Relaxed structures from a DFT study of Ag on Al's site in Ga3AlP4 (P-43m)

They can include metastable forms and reference structures, such as a clean host or a free molecule. Learned potentials proposed many of the starting structures, and made any amorphous part.

A periodic cell (Ga3AlP4), relaxed in r2SCAN:
{"group": "P-43m", "cell": {"a": 5.459}, "sites": [["Al", "1b", 0.5, 0.5, 0.5], ["Ga", "3d", 0, 0, 0.5], ["P", "4e", 0.25, 0.25, 0.25]]}

A periodic cell (1 Ag, 5 Al, 18 Ga and 24 P atoms, charge -2), relaxed in r2SCAN:
48
Lattice="-5.4595 -5.4595 5.4595 -5.4595 5.4595 5.4595 -5.4595 0 -10.9189" pbc="T T T"
P -6.809 1.344 -6.848
Al -5.451 0.009 -5.482
Ga -8.195 2.717 -5.513
Ga -8.204 -2.731 -5.421
P -9.517 -4.056 -4.055
P -6.806 -1.336 -4.096
P -9.562 1.372 -4.096
Ga -10.883 -2.732 -2.742
Ga -5.457 -2.708 -2.718
Ga -13.657 -0.056 -2.718
Ga -8.195 0.015 -2.737
Ga -2.725 0.045 -2.731
Ga -10.974 2.719 -2.725
P -4.078 -1.364 -1.362
P -6.82 1.379 -1.372
P -9.553 4.092 -1.375
P -6.814 -4.077 -1.34
P -9.563 -1.33 -1.348
P -12.303 1.344 -1.339
Ga -8.19 -2.697 -0.001
Al -10.937 0.009 0.021
Al -5.445 0.01 -0.021
Ga -8.192 2.742 -0.002
P -9.566 -4.077 1.339
P -6.817 -1.329 1.346
P -4.075 1.344 1.338
P -12.302 -1.366 1.361
P -9.562 1.378 1.371
P -6.828 4.09 1.372
Ga -10.924 -2.709 2.717
Ga -5.496 -2.732 2.739
Ga -2.723 -0.056 2.716
Ga -13.655 0.046 2.726
Ga -8.186 0.015 2.734
Ga -5.406 2.719 2.721
P -6.863 -4.057 4.051
P -4.111 -1.369 4.109
P -9.575 -1.336 4.094
P -6.818 1.372 4.093
P -4.064 4.049 4.059
Ga -8.176 -2.731 5.417
Al -10.93 0.009 5.482
Al -5.461 -0.006 5.459
Ga -8.186 2.716 5.509
Ag -5.461 5.455 5.459
P -6.809 -1.37 6.808
P -9.569 1.344 6.846
P -6.857 4.047 6.858

A periodic cell (1 Ag, 5 Al, 18 Ga and 24 P atoms), relaxed in r2SCAN:
48
Lattice="-5.4595 -5.4595 5.4595 -5.4595 5.4595 5.4595 -5.4595 0 -10.9189" pbc="T T T"
P -6.875 1.373 -6.817
Ga -8.208 -2.794 -5.455
Al -5.51 -0.008 -5.477
Ga -8.2 2.797 -5.46
P -6.856 -1.385 -4.103
P -9.575 1.408 -4.115
P -4.148 1.367 -4.138
P -9.473 -4.171 -3.998
Ga -13.564 -0.006 -2.806
Ga -8.218 0.008 -2.757
Ga -2.813 -0.018 -2.812
Ga -10.917 -2.793 -2.74
Ga -5.474 -2.737 -2.731
Ga -5.463 2.723 -2.731
Ga -10.924 2.789 -2.74
P -9.562 -1.377 -1.381
P -4.129 -1.352 -1.383
P -12.266 1.368 -1.389
P -6.844 1.353 -1.377
P -9.555 4.1 -1.343
Ga -8.2 -2.729 0
Al -10.912 0.001 -0.005
Al -5.489 -0.002 0.003
Ga -8.196 2.715 -0.001
P -6.84 4.103 1.343
P -12.268 -1.351 1.382
P -6.839 -1.376 1.382
P -9.553 1.356 1.374
P -4.134 1.369 1.38
P -1.476 -1.294 1.461
Ga -5.48 -2.791 2.739
Ga -5.468 2.79 2.734
Ga -13.585 -0.018 2.812
Ga -8.184 0.01 2.755
Ga -2.835 0.004 2.801
P -6.926 -4.173 3.998
P -9.545 -1.383 4.102
P -4.152 -1.417 4.14
P -12.252 1.37 4.137
P -6.821 1.409 4.11
Ga -8.19 -2.794 5.446
Al -10.89 -0.004 5.475
Al -5.471 0.012 5.458
Ga -8.195 2.794 5.458
Ag -5.47 5.449 5.461
P -6.785 -1.42 6.775
P -9.524 1.372 6.82
P -9.467 -1.293 9.461

A periodic cell (1 Ag, 5 Al, 18 Ga and 24 P atoms, atomic moments summing to 1.2 μB), relaxed in r2SCAN:
48
Lattice="-5.4595 -5.4595 5.4595 -5.4595 5.4595 5.4595 -5.4595 0 -10.9189" pbc="T T T"
P -6.813 1.35 -6.83
Ga -8.175 -2.726 -5.481
Al -5.45 -0.001 -5.463
Ga -8.162 2.737 -5.48
P -9.499 -4.06 -4.07
P -6.824 -1.357 -4.102
P -9.552 1.394 -4.11
Ga -13.601 -0.004 -2.767
Ga -10.93 -2.739 -2.743
Ga -5.464 -2.729 -2.736
Ga -8.196 0.014 -2.745
Ga -2.742 -0.016 -2.73
Ga -10.924 2.761 -2.747
P -6.83 -4.087 -1.368
P -14.904 -1.366 -1.431
P -9.551 -1.362 -1.374
P -4.114 -1.367 -1.366
P -12.27 1.37 -1.379
P -6.825 1.362 -1.366
P -9.549 4.097 -1.364
Ga -8.191 -2.724 -0.001
Al -10.917 0.005 -0.005
Al -5.464 0.002 0.005
Ga -8.189 2.725 -0.002
P -9.553 -4.089 1.366
P -12.267 -1.366 1.363
P -6.83 -1.365 1.375
P -1.475 -1.364 1.433
P -9.553 1.364 1.364
P -4.111 1.37 1.374
P -6.831 4.098 1.364
Ga -10.917 -2.728 2.733
Ga -5.45 -2.742 2.743
Ga -13.638 -0.019 2.728
Ga -8.184 0.014 2.743
Ga -5.452 2.762 2.743
Ga -2.778 0.002 2.764
P -6.888 -4.057 4.074
P -9.561 -1.352 4.099
P -4.121 -1.365 4.12
P -6.825 1.395 4.106
Ga -8.211 -2.72 5.475
Al -10.932 0.004 5.463
Al -5.461 0.02 5.459
Ga -8.214 2.739 5.474
Ag -5.46 5.37 5.453
P -6.799 -1.365 6.794
P -9.564 1.351 6.831

A periodic cell (1 Ag, 5 Al, 18 Ga and 24 P atoms, charge +2, atomic moments summing to 1.1 μB), relaxed in r2SCAN:
48
Lattice="-5.4595 -5.4595 5.4595 -5.4595 5.4595 5.4595 -5.4595 0 -10.9189" pbc="T T T"
P -6.839 1.379 -6.814
Ga -8.175 -2.736 -5.489
Al -5.477 -0.007 -5.459
Ga -8.178 2.763 -5.424
P -6.836 -1.378 -4.093
P -9.549 1.381 -4.104
P -4.115 1.37 -4.111
P -9.481 -4.095 -4.014
Ga -13.59 0.042 -2.783
Ga -2.784 -0.037 -2.782
Ga -10.94 -2.734 -2.722
Ga -8.189 0 -2.739
Ga -5.458 2.716 -2.724
Ga -10.866 2.755 -2.73
P -6.809 -4.087 -1.354
P -14.931 -1.356 -1.44
P -9.538 -1.373 -1.37
P -4.125 -1.353 -1.375
P -12.267 1.377 -1.381
P -6.831 1.36 -1.37
P -9.545 4.106 -1.348
Ga -8.191 -2.744 -0.002
Al -10.899 0.004 -0.004
Al -5.482 0.003 0.005
Ag -0.007 0.003 0.001
Ga -8.188 2.713 -0.002
P -6.833 4.109 1.347
P -12.254 -1.354 1.372
P -6.841 -1.375 1.37
P -9.545 1.362 1.369
P -4.114 1.377 1.378
P -1.453 -1.363 1.452
Ga -5.44 -2.734 2.716
Ga -8.191 -0.001 2.736
Ga -10.921 2.716 2.721
Ga -5.508 2.758 2.724
Ga -13.594 -0.041 2.776
Ga -2.787 0.044 2.779
P -6.909 -4.088 4.017
P -9.549 -1.372 4.09
P -4.119 -1.383 4.115
P -6.827 1.382 4.1
Ga -8.194 2.764 5.418
Ga -8.208 -2.731 5.48
Al -10.905 -0.003 5.455
Al -5.461 0.02 5.46
P -6.805 -1.381 6.802
P -9.542 1.38 6.817

A periodic cell (1 Ag, 5 Al, 18 Ga and 24 P atoms, charge +4), relaxed in r2SCAN:
48
Lattice="-5.4595 -5.4595 5.4595 -5.4595 5.4595 5.4595 -5.4595 0 -10.9189" pbc="T T T"
P -6.837 1.354 -6.827
Ga -8.156 -2.714 -5.518
Al -5.468 -0.023 -5.458
Ga -8.183 2.719 -5.413
P -6.837 -1.378 -4.093
P -9.555 1.355 -4.1
P -4.114 1.368 -4.11
P -9.481 -4.074 -4.047
Ga -2.792 -0.062 -2.773
Ga -10.965 -2.732 -2.721
Ga -8.186 -0.019 -2.733
Ga -10.854 2.735 -2.736
Ga -5.466 2.698 -2.729
P -6.826 -4.09 -1.374
P -14.96 -1.389 -1.416
P -9.535 -1.387 -1.376
P -4.135 -1.369 -1.374
P -12.279 1.363 -1.386
P -6.836 1.357 -1.372
P -9.551 4.099 -1.362
Ga -8.197 -2.763 -0.01
Al -10.905 -0.015 -0.016
Al -5.497 -0.013 -0.001
Ag -0.016 0.01 0.001
Ga -8.196 2.7 -0.013
P -6.847 4.103 1.346
P -12.264 -1.37 1.355
P -6.855 -1.39 1.362
P -1.458 -1.412 1.416
P -9.552 1.359 1.356
P -4.12 1.363 1.375
Ga -5.435 -2.735 2.703
Ga -8.207 -0.024 2.714
Ga -10.931 2.698 2.706
Ga -5.543 2.737 2.715
Ga -13.604 -0.067 2.753
Ga -2.777 0.034 2.753
P -6.916 -4.075 4.031
P -9.563 -1.377 4.071
P -4.119 -1.388 4.093
P -6.843 1.355 4.083
Al -10.929 -0.023 5.435
Ga -8.216 2.716 5.391
Ga -8.237 -2.716 5.496
Al -5.47 0.005 5.453
P -6.825 -1.384 6.812
P -9.568 1.352 6.814
Ga -8.158 0.041 8.148

A periodic cell (1 Ag, 5 Al, 18 Ga and 24 P atoms, charge -1, atomic moments summing to 0.6 μB), relaxed in r2SCAN:
48
Lattice="-5.4595 -5.4595 5.4595 -5.4595 5.4595 5.4595 -5.4595 0 -10.9189" pbc="T T T"
P -6.839 1.361 -6.829
Al -5.479 0.003 -5.476
Ga -8.19 2.764 -5.485
Ga -8.205 -2.767 -5.441
P -6.83 -1.364 -4.1
P -9.565 1.397 -4.107
P -9.489 -4.116 -4.02
Ga -13.601 -0.026 -2.767
Ga -8.199 0.018 -2.75
Ga -2.766 0.015 -2.775
Ga -10.899 -2.763 -2.743
Ga -5.461 -2.72 -2.723
Ga -10.939 2.762 -2.73
P -9.554 -1.352 -1.373
P -4.102 -1.349 -1.373
P -12.276 1.359 -1.367
P -6.824 1.368 -1.374
P -9.549 4.1 -1.353
P -6.8 -4.08 -1.331
Ga -8.192 -2.709 0
Al -10.916 0.006 0.002
Al -5.467 0.005 -0.003
Ga -8.189 2.727 -0.001
P -9.583 -4.082 1.33
P -12.278 -1.35 1.371
P -6.827 -1.353 1.372
P -1.436 -1.35 1.438
P -9.556 1.369 1.371
P -4.104 1.358 1.362
P -6.829 4.101 1.352
Ga -5.484 -2.766 2.741
Ga -10.919 -2.719 2.721
Ga -8.182 0.019 2.747
Ga -5.435 2.763 2.726
Ga -13.613 0.013 2.772
Ga -2.779 -0.021 2.764
P -6.898 -4.112 4.024
P -9.554 -1.358 4.098
P -4.129 -1.392 4.124
P -6.813 1.397 4.103
Ga -8.181 -2.761 5.433
Al -10.903 0.009 5.476
Al -5.46 0.006 5.458
Ga -8.185 2.767 5.479
Ag -5.461 5.443 5.455
P -6.791 -1.392 6.789
P -9.537 1.364 6.829
P -9.482 -1.352 9.484

A periodic cell (1 Ag, 5 Al, 18 Ga and 24 P atoms, charge +1, atomic moments summing to 1.7 μB), relaxed in r2SCAN:
48
Lattice="-5.4595 -5.4595 5.4595 -5.4595 5.4595 5.4595 -5.4595 0 -10.9189" pbc="T T T"
P -6.828 1.36 -6.825
Ga -8.178 -2.713 -5.483
Al -5.463 -0.004 -5.458
Ga -8.187 2.716 -5.437
P -6.826 -1.366 -4.094
P -9.557 1.355 -4.092
P -4.106 1.37 -4.1
P -9.503 -4.037 -4.037
Ga -10.947 -2.713 -2.715
Ga -8.189 -0.009 -2.73
Ga -2.754 -0.022 -2.748
Ga -10.9 2.715 -2.721
Ga -5.469 2.721 -2.729
P -6.831 -4.088 -1.366
P -9.553 -1.363 -1.36
P -4.111 -1.365 -1.368
P -12.292 1.359 -1.363
P -6.834 1.363 -1.368
P -9.562 4.092 -1.362
Ga -8.197 -2.737 -0.002
Al -10.924 -0.004 0.006
Al -5.476 -0.002 -0.007
Ag -0.016 -0.002 0.005
Ga -8.198 2.719 -0.003
P -12.286 -1.367 1.368
P -6.841 -1.365 1.36
P -1.443 -1.431 1.427
P -9.56 1.362 1.364
P -4.109 1.361 1.364
P -6.838 4.094 1.356
Ga -5.449 -2.717 2.712
Ga -13.642 -0.023 2.744
Ga -8.205 -0.009 2.727
Ga -2.756 0.016 2.744
Ga -10.924 2.722 2.724
Ga -5.503 2.719 2.717
P -6.896 -4.035 4.036
P -4.047 4.037 4.038
P -9.572 -1.364 4.09
P -4.111 -1.367 4.099
P -6.839 1.355 4.09
Ga -8.21 2.715 5.432
Ga -8.22 -2.711 5.481
Al -10.935 -0.003 5.454
Al -5.47 0.005 5.46
P -6.83 -1.364 6.821
P -9.57 1.358 6.824
Ga -8.184 0.017 8.175

A periodic cell (1 Ag, 5 Al, 18 Ga and 24 P atoms, charge +3, atomic moments summing to 0.6 μB), relaxed in r2SCAN:
48
Lattice="-5.4595 -5.4595 5.4595 -5.4595 5.4595 5.4595 -5.4595 0 -10.9189" pbc="T T T"
P -6.829 1.376 -6.816
Ga -8.163 -2.72 -5.506
Al -5.464 -0.01 -5.455
Ga -8.17 2.746 -5.42
P -12.263 -1.37 -4.114
P -6.832 -1.371 -4.093
P -9.547 1.385 -4.101
P -9.485 -4.068 -4.044
Ga -2.773 -0.052 -2.76
Ga -10.949 -2.733 -2.726
Ga -8.184 -0.004 -2.737
Ga -5.46 2.714 -2.723
Ga -10.863 2.753 -2.733
P -6.822 -4.082 -1.367
P -14.916 -1.357 -1.442
P -9.535 -1.372 -1.372
P -4.129 -1.357 -1.371
P -12.271 1.379 -1.385
P -6.827 1.362 -1.363
P -9.545 4.107 -1.353
Ga -8.191 -2.746 -0.001
Al -10.903 0.003 -0.01
Al -5.479 0.001 0.01
Ga -8.189 2.712 -0.003
P -9.562 -4.085 1.362
P -12.253 -1.356 1.368
P -6.842 -1.377 1.376
P -1.471 -1.361 1.448
P -9.548 1.365 1.363
P -4.112 1.379 1.383
P -6.834 4.11 1.353
Ga -5.428 -2.736 2.723
Ga -8.195 -0.005 2.733
Ga -10.922 2.714 2.719
Ga -5.515 2.751 2.724
Ga -13.607 -0.054 2.755
Ga -2.788 0.047 2.783
P -6.902 -4.068 4.048
P -9.553 -1.366 4.088
P -4.12 -1.371 4.114
P -6.831 1.385 4.099
Al -10.918 -0.006 5.45
Ga -8.203 2.749 5.415
Ga -8.218 -2.717 5.497
Al -5.461 0.023 5.461
Ag -5.461 5.423 5.459
P -9.551 1.375 6.817
Ga -8.129 0.046 8.13

A periodic cell (1 Ag, 11 Al, 36 Ga and 48 P atoms, charge -2), relaxed in r2SCAN:
96
Lattice="5.4595 10.9189 5.4595 5.4595 5.4595 -10.9189 -5.4595 10.9189 -5.4595" pbc="T T T"
P 1.36 15.009 -12.306
Ga 2.718 13.647 -10.934
Al -0.004 16.363 -10.938
Ga 2.731 19.108 -10.921
P 4.093 9.535 -9.559
P 1.362 12.271 -9.567
P -1.366 15.007 -9.557
P 4.099 15.002 -9.564
P 1.357 17.733 -9.563
P 4.096 20.473 -9.556
Ga 5.504 8.172 -8.199
Ga 2.734 10.903 -8.2
Ga -0.009 13.624 -8.192
Ga 5.47 13.647 -8.18
Ga 2.736 16.371 -8.199
Ga -0.002 19.102 -8.19
Ga 5.466 19.103 -8.193
Ga 2.729 21.836 -8.182
Ga 5.408 24.565 -8.2
P 4.097 6.814 -6.837
P 1.364 9.547 -6.827
P 6.824 9.573 -6.809
P -1.375 12.273 -6.825
P 4.096 12.271 -6.822
P 1.363 15.002 -6.842
P 6.843 15.004 -6.825
P 4.106 17.726 -6.827
P 1.364 20.464 -6.822
P 6.814 20.486 -6.836
P 4.089 23.181 -6.798
Ga 2.728 8.164 -5.47
Al -0.018 10.903 -5.465
Ga 2.73 13.643 -5.463
Al 0.016 16.366 -5.467
Al 5.483 16.363 -5.46
Ga 2.749 19.101 -5.461
Ga 8.197 19.088 -5.507
Al 5.46 21.819 -5.472
Al 5.454 10.907 -5.444
Ga -2.738 13.632 -5.417
Ga 8.196 13.643 -5.409
Ga 2.716 24.544 -5.448
P 1.354 6.811 -4.1
P -1.385 9.55 -4.1
P 4.079 9.543 -4.097
P -4.068 12.311 -4.07
P 1.358 12.274 -4.105
P 6.793 12.262 -4.081
P -1.348 15.032 -4.097
P 4.099 15.005 -4.098
P 9.515 14.974 -4.061
P 1.38 17.721 -4.129
P 6.842 17.728 -4.099
P 4.129 20.459 -4.114
Ga 2.72 5.444 -2.726
Ga -0.013 8.188 -2.743
Ga 2.722 10.911 -2.725
Ga -2.745 10.961 -2.746
Ga -0.001 13.648 -2.73
Ga 5.46 13.642 -2.712
Ga 8.195 16.318 -2.732
Ga -2.716 16.387 -2.717
Ga 2.738 16.376 -2.732
Ga 0.053 19.103 -2.727
Ga 5.472 19.084 -2.745
Ga 2.729 21.777 -2.726
P 1.362 4.076 -1.368
P -1.363 6.816 -1.365
P 4.098 6.812 -1.365
P 1.356 9.543 -1.362
P -1.351 12.281 -1.352
P 4.094 12.267 -1.356
P 1.365 15.013 -1.366
P 4.123 17.721 -1.372
P -1.358 17.756 -1.361
P 1.401 20.433 -1.406
P 6.808 15 -1.333
Ga 2.721 19.106 -0.053
Al -0.002 5.436 -0.003
Ga 2.74 8.188 0.01
Al 0 10.922 -0.001
Al 5.461 10.904 0.021
Ga 2.728 13.644 0.004
Al 0.002 16.388 0
Al 5.448 16.359 -0.001
Ag 0 21.823 -0.001
P 1.35 12.277 1.348
P 1.36 6.816 1.358
P 4.096 9.546 1.382
P 6.822 12.269 1.381
P 4.084 15.026 1.353
P 1.36 17.757 1.357
Ga 2.747 10.96 2.746
Ga 5.413 13.629 2.736
Ga 2.717 16.381 2.716
P 4.07 12.309 4.068

A periodic cell (12 Al, 36 Ga and 48 P atoms), relaxed in r2SCAN:
96
Lattice="5.4595 10.9189 5.4595 5.4595 5.4595 -10.9189 -5.4595 10.9189 -5.4595" pbc="T T T"
Ga 0 13.648 -13.648
P 1.365 15.015 -12.286
Ga 2.73 8.188 -10.919
Al 0.001 10.915 -10.918
Ga 2.73 13.648 -10.92
Al 0.001 16.375 -10.918
Ga 2.73 19.107 -10.92
P 4.093 9.555 -9.553
P 1.363 12.285 -9.557
P -1.367 15.015 -9.554
P 4.093 15.015 -9.554
P 1.363 17.745 -9.557
P 4.092 20.474 -9.554
Ga 2.73 5.462 -8.189
Ga -0.001 8.188 -8.189
Ga 5.459 8.188 -8.189
Ga -2.73 10.922 -8.189
Ga 2.73 10.921 -8.189
Ga 0 13.648 -8.189
Ga 5.459 13.648 -8.189
Ga 2.73 16.381 -8.189
Ga 5.459 19.107 -8.189
Ga 2.73 21.84 -8.188
P 4.097 6.824 -6.822
P 1.365 9.555 -6.826
P 6.825 9.555 -6.827
P -1.362 12.283 -6.822
P 4.097 12.283 -6.822
P 1.366 15.015 -6.826
P 6.825 15.014 -6.826
P 4.097 17.743 -6.822
P 1.365 20.474 -6.826
P 6.825 20.474 -6.826
P 4.098 23.202 -6.822
Ga 2.73 2.729 -5.46
Al 0.001 5.456 -5.458
Ga -2.73 8.188 -5.46
Ga 2.73 8.188 -5.46
Al -5.458 10.916 -5.458
Al 0.001 10.916 -5.458
Al 5.461 10.915 -5.458
Ga -2.729 13.648 -5.46
Ga 2.73 13.648 -5.46
Ga 8.19 13.648 -5.46
Al 0.001 16.375 -5.458
Al 5.46 16.375 -5.458
Ga 2.73 19.107 -5.46
P 1.363 6.826 -4.097
P -1.367 9.555 -4.094
P 4.093 9.555 -4.094
P -4.097 12.285 -4.097
P 1.363 12.286 -4.097
P 6.822 12.285 -4.097
P -1.367 15.014 -4.094
P 4.092 15.015 -4.094
P 9.552 15.015 -4.094
P 1.363 17.745 -4.097
P 6.822 17.744 -4.097
P 4.092 20.474 -4.094
Ga -0.001 2.729 -2.73
Ga -2.73 5.462 -2.729
Ga 2.73 5.462 -2.729
Ga -0.001 8.188 -2.729
Ga 5.459 8.188 -2.729
Ga -2.729 10.921 -2.729
Ga 2.73 10.921 -2.729
Ga 0 13.648 -2.729
Ga 5.459 13.648 -2.729
Ga 2.73 16.381 -2.729
Ga 0 19.107 -2.729
P 1.365 4.096 -1.367
P -1.362 6.824 -1.363
P 4.098 6.823 -1.362
P 1.365 9.555 -1.367
P -1.362 12.283 -1.363
P 4.097 12.283 -1.362
P 1.365 15.015 -1.367
P 6.825 15.015 -1.367
P -1.362 17.742 -1.363
P 4.097 17.742 -1.362
P 1.365 20.474 -1.367
Al 0.001 5.456 0.001
Ga 2.73 8.188 -0.001
Al 0.001 10.916 0.001
Al 5.46 10.915 0.001
Ga 2.73 13.648 -0.001
Al 0.001 16.375 0.001
P 1.363 6.826 1.363
P 4.093 9.555 1.365
P 1.363 12.285 1.363
P 6.822 12.286 1.362
P 4.092 15.014 1.365
P 1.363 17.745 1.362
Ga 2.73 5.462 2.73
Ga 2.73 10.921 2.73
P 4.097 12.283 4.097

A periodic cell (1 Ag, 11 Al, 36 Ga and 48 P atoms, atomic moments summing to 1.2 μB), relaxed in r2SCAN:
96
Lattice="5.4595 10.9189 5.4595 5.4595 5.4595 -10.9189 -5.4595 10.9189 -5.4595" pbc="T T T"
Ga 0.005 13.656 -13.647
P 1.371 15.011 -12.277
Al -0.003 10.925 -10.92
Ga -2.73 13.645 -10.915
Ga 2.733 13.644 -10.916
Al -0.002 16.366 -10.917
Ga 2.729 19.112 -10.918
P 4.098 9.535 -9.569
P 1.37 12.277 -9.555
P 4.096 15.012 -9.553
P 1.362 17.741 -9.562
P 4.091 20.485 -9.558
P -1.367 15.005 -9.547
Ga 2.725 5.468 -8.188
Ga 5.468 8.168 -8.203
Ga -2.724 10.926 -8.193
Ga 2.74 10.905 -8.197
Ga 0.003 13.64 -8.186
Ga 5.466 13.65 -8.188
Ga 2.73 16.38 -8.192
Ga 0 19.102 -8.191
Ga 5.454 19.116 -8.195
Ga 2.728 21.845 -8.194
P 9.49 17.764 -6.884
P 4.102 6.816 -6.825
P 1.375 9.543 -6.828
P 6.827 9.555 -6.831
P -1.358 12.277 -6.819
P 4.098 12.281 -6.831
P 1.367 15.013 -6.828
P 6.825 15.027 -6.832
P 4.095 17.746 -6.827
P 1.361 20.476 -6.832
P 6.812 20.488 -6.832
P 4.089 23.202 -6.819
Al 0.005 5.463 -5.46
Ga -2.716 8.192 -5.455
Ga 2.738 8.18 -5.458
Al 0.009 10.907 -5.462
Al 5.456 10.914 -5.466
Ga -2.732 13.632 -5.452
Ga 2.727 13.642 -5.462
Ga 8.193 13.664 -5.467
Al 0.001 16.375 -5.462
Al 5.456 16.377 -5.461
Ga 2.724 19.108 -5.466
Ga 8.181 19.105 -5.496
P 1.372 6.816 -4.089
P -1.351 9.554 -4.086
P 4.096 9.554 -4.094
P 1.362 12.282 -4.096
P 6.816 12.288 -4.102
P -1.364 15.016 -4.092
P 4.087 15.014 -4.099
P 1.358 17.75 -4.098
P 6.824 17.744 -4.105
P 4.098 20.463 -4.104
P -4.018 12.278 -4.028
P 9.527 14.982 -4.05
Ga 2.726 5.444 -2.717
Ga -2.733 5.466 -2.735
Ga 0.006 8.182 -2.726
Ga -2.694 10.923 -2.695
Ga 2.729 10.919 -2.729
Ga 5.451 13.648 -2.732
Ga 0.003 13.651 -2.728
Ga 2.727 16.385 -2.731
Ga -0.006 19.128 -2.719
Ga 5.463 19.105 -2.733
P 1.353 4.077 -1.357
P -1.361 6.818 -1.362
P 4.094 6.821 -1.361
P 1.368 9.551 -1.364
P 4.094 12.283 -1.363
P 1.365 15.024 -1.369
P 6.818 15.002 -1.36
P -1.365 17.749 -1.366
P 4.106 17.738 -1.369
P 1.419 20.442 -1.384
P -1.341 12.293 -1.341
Ag -0.006 0.055 -0.015
Al 0.002 5.452 0.003
Ga 2.734 8.19 0.006
Al 0.004 10.915 0.003
Al 5.461 10.917 0.001
Ga 2.729 13.657 -0.003
Al 0.001 16.387 -0.001
P 1.342 12.3 1.339
P 1.365 6.823 1.362
P 4.09 9.567 1.366
P 6.816 12.284 1.369
P 4.093 15.025 1.355
P 1.366 17.75 1.362
Ga 2.731 5.462 2.729
Ga 2.706 10.957 2.705
Ga 5.432 13.644 2.729

A periodic cell (1 Ag, 11 Al, 36 Ga and 48 P atoms, charge -1, atomic moments summing to 0.6 μB), relaxed in r2SCAN:
96
Lattice="5.4595 10.9189 5.4595 5.4595 5.4595 -10.9189 -5.4595 10.9189 -5.4595" pbc="T T T"
P 1.372 17.768 -14.938
Ga 2.724 16.411 -13.645
P 4.094 12.275 -12.28
P 1.37 15.012 -12.284
P 4.11 17.742 -12.266
Al 5.456 10.902 -10.915
Ga 2.723 13.64 -10.918
Al -0.005 16.365 -10.921
Ga 2.732 19.11 -10.921
P 4.096 9.542 -9.551
P 1.356 12.274 -9.551
P 4.095 15.005 -9.556
P 1.361 17.738 -9.561
P 4.093 20.475 -9.556
P -1.375 15.007 -9.547
Ga 2.758 5.463 -8.209
Ga 5.495 8.205 -8.169
Ga 2.736 10.906 -8.193
Ga -0.022 13.624 -8.181
Ga 5.467 13.644 -8.186
Ga 2.727 16.371 -8.194
Ga 0 19.1 -8.188
Ga 5.463 19.106 -8.199
Ga 2.731 21.84 -8.192
Ga 5.464 24.56 -8.189
P 9.503 17.767 -6.854
P 4.104 6.83 -6.821
P 1.362 9.551 -6.827
P 6.826 9.584 -6.794
P -1.393 12.268 -6.807
P 4.097 12.279 -6.824
P 1.361 14.993 -6.838
P 6.837 15.015 -6.837
P 4.105 17.732 -6.833
P 1.366 20.47 -6.828
P 6.802 20.489 -6.831
P 4.088 23.196 -6.811
Ga 2.731 8.184 -5.46
Ag -5.435 10.932 -5.483
Al -0.015 10.904 -5.456
Ga 2.729 13.639 -5.46
Ga 8.207 13.648 -5.472
Al 0.003 16.355 -5.475
Al 5.474 16.368 -5.464
Ga 2.736 19.095 -5.469
Ga 8.195 19.116 -5.503
Al 5.449 21.832 -5.458
Al 5.458 10.927 -5.444
Ga -2.758 13.627 -5.415
P 1.362 6.822 -4.092
P -1.386 9.551 -4.094
P 4.093 9.552 -4.09
P 1.356 12.279 -4.098
P 6.823 12.288 -4.093
P -1.36 15.018 -4.096
P 4.098 15.008 -4.102
P 9.541 14.96 -4.065
P 1.372 17.71 -4.135
P 6.84 17.744 -4.114
P 4.088 20.463 -4.095
Ga 0.033 19.079 -2.755
Ga 2.715 5.445 -2.716
Ga -0.013 8.189 -2.733
Ga 2.727 10.919 -2.728
Ga -0.006 13.648 -2.726
Ga 5.464 13.648 -2.73
Ga -2.728 16.374 -2.727
Ga 2.735 16.375 -2.739
Ga 5.468 19.095 -2.744
Ga 2.696 21.797 -2.702
P 1.354 4.074 -1.356
P 4.093 6.814 -1.364
P 1.364 9.548 -1.367
P 4.098 12.283 -1.364
P 1.364 15.018 -1.373
P 6.838 15.008 -1.369
P -1.356 17.737 -1.379
P 4.122 17.721 -1.379
P 1.372 20.378 -1.391
Ga 2.734 8.186 0.006
Al 0 10.915 -0.001
Al 5.456 10.908 0.006
Ga 8.178 13.635 0.011
Ga 2.723 13.651 -0.003
Al 0.001 16.38 -0.002
Al 5.472 16.371 -0.009
Ga 2.736 19.09 -0.033
P 1.35 12.281 1.342
P 4.097 15.02 1.347
P 1.362 6.817 1.361
P 4.095 9.547 1.371
P 6.809 12.272 1.38
P 1.37 17.738 1.358
Ga 2.738 10.956 2.724
Ga 5.42 13.638 2.74
Ga 2.727 16.374 2.723
